## manganese aluminum phosphide (Mn3Al9P) [P63/mmc, No. 194]
PBE results
magnetic moment: 0.1 μB/atom

## BaSrMn2O6 [P-6m2]
rSCAN results
remark: not the ground state
magnetic moment: 0.6 μB/atom